TASK predicts that a near-interface Ge vacancy in Al2O3/Ge(001) (Ge region, 3.3 Å from its upper (001) boundary with Al2O3 (interface no. 1), 4 Ge in the site's first coordination shell) (remark: one site in one model; one charge is only metastable; includes a wider rearrangement of the stack; its rebonding leaves an atom further out short of a bond; not converged with the cell's size; the same calculation in HSE06 missed its lab check) has a (+1/0) charge transition level above the Ge VBM of -0.44 eV.
HISS predicts that interstitial H near the interface of pseudomorphic Ge on Si(001) (7.3 Å into the Ge from interface 1, bonded to 2 Ge at charge +1, bonded to 1 Ge at charge -1) (remark: one site in one model; one charge is only metastable; a charge may be bound only by the small cell; the same calculation in HSE06 missed its lab check) has a (0/-1) charge transition level above the Ge VBM of -0.01 eV.
hybrid DFT (HSE06) predicts that an O vacancy near the interface of HfO2 on Ge(001) (0.4 Å into the amorphous HfO2 from interface 1, the upper (001) face of Ge against HfO2) (remark: one site in one model; a metastable level; includes a wider rearrangement of the stack; this method missed its lab check) has a (-1/-2) charge transition level above the Ge VBM of 0.57 eV.
DFT (r2SCAN) gives a dangling bond of O3≡Ge• type near the Ge(111)/GeO2 interface (distance from interface 2 into the amorphous GeO2: 5.9 Å) (remark: one site in one model; the same calculation in HSE06 missed its lab check) a (0/-1) charge transition level above the Ge VBM of 0.22 eV.